Computed values

Within WC, a neutral P interstitial in Al4P3As (Pm) (32-atom cell, from the pure elements) (remark: doubtful: it includes the strain energy of another functional's geometry) is found to have an E$_{form}$ of 3.17 eV.

The Sn$_\text{Ge}$ (q = 0) defect in ordered Sn$_{0.5}$Ge$_{0.5}$S$_2$ (P3m1, no. 156) (pure-element reservoirs, 24-atom supercell) was studied in SevenNet-0 (machine-learned potential) (remark: doubtful: it includes the strain energy of another functional's geometry), where its E$_{form}$ equals -0.37 eV.

Within PBE, the Cu$_\text{i}$ (q = 0) defect in CuPt-ordered GaP$_{0.5}$As$_{0.5}$ (R3m, no. 160) (pure-element reservoirs, 28-atom supercell) (remark: doubtful: it includes the strain energy of another functional's geometry) is found to have an E$_{form}$ of 2.32 eV.

A neutral Pb-on-Te antisite in rock-salt PbTe (Fm-3m) (32-atom cell, Te-rich) was studied in PBEsol (remark: doubtful), where its E$_{form}$ equals 2.86 eV.

The Va$_\text{Zn}$ (q = 0) defect (next to 4 S) in Zn$_2$BeS$_2$Te (Imm2, no. 44) (pure-element reservoirs, 30-atom supercell) was studied in PBE, where its E$_{form}$ equals 2.62 eV.

A neutral Mo-on-S antisite (next to 3 Mo) in WMoS4 (P-6m2) (24-atom cell, from the pure elements) was studied in rev-vdW-DF2, where its E$_{form}$ equals 5.26 eV.

Within MACE-MPA-0+D3(BJ) (machine-learned potential), the Va$_\text{Cl}$ (q = 0) defect in Cd$_2$PCl (R3m, no. 160) (pure-element reservoirs, 28-atom supercell) is found to have an E$_{form}$ of 2.56 eV.

A neutral Mg-on-Sb antisite in Mg6GaSb (Pmm2) (32-atom cell, from the pure elements) was studied in r2SCAN (remark: doubtful), where its E$_{form}$ equals 0.49 eV.

The Va$_\text{O}$ (q = 0) defect in alpha-SnO (P4/nmm, no. 129) (+0.5% biaxial (001) strain, 32-atom supercell, O-rich conditions) was studied in r2SCAN (remark: doubtful: it includes the strain energy of another functional's geometry), where its E$_{form}$ equals 4.26 eV.

The Mg$_\text{i}$ (q = 0) defect in MgNa$_2$SiO$_4$ (Pc, no. 7) (pure-element reservoirs, 32-atom supercell) was studied in SCAN (remark: doubtful: it includes the strain energy of another functional's geometry), where its E$_{form}$ equals 3.61 eV.

The Va$_\text{Al}$ (q = 0) defect (next to 12 Al) in Al$_6$Ga (C2/m, no. 12) (supercell size: 35 atoms, chemical potential limit: Al-rich) was studied in PBEsol, where its E$_{form}$ equals 0.78 eV.

A neutral S-on-Se antisite (site 2 of 5) in Sn3SSe5 (P3m1) (36-atom cell, from the pure elements) was studied in PET-OMAD-S (machine-learned potential) (remark: doubtful: it includes the strain energy of another functional's geometry), where its E$_{form}$ equals -0.13 eV.

Within PBE, the Va$_\text{Mo}$ (q = 0) defect in AlMoB MAB phase (Cmcm, no. 63) (pure-element reservoirs, 30-atom supercell) (remark: doubtful: it includes the strain energy of another functional's geometry) is found to have an E$_{form}$ of 2.65 eV.

Within PBE, the Nb$_\text{Y}$ (q = 0) defect (site 2 of 2) in NbTaY$_2$O$_8$ (C2, no. 5) (pure-element reservoirs, 24-atom supercell) is found to have an E$_{form}$ of 5.48 eV.

A neutral H interstitial in Ni2GeSi (Pmm2) (32-atom cell, from the pure elements) was studied in PW91 (remark: doubtful: it includes the strain energy of another functional's geometry), where its E$_{form}$ equals 0.34 eV.

The Zn$_\text{Cd}$ (q = 0) defect in CdZnC$_2$O$_6$ (R$\bar{3}$, no. 148) (pure-element reservoirs, 40-atom supercell) was studied in PBE, where its E$_{form}$ equals -0.03 eV.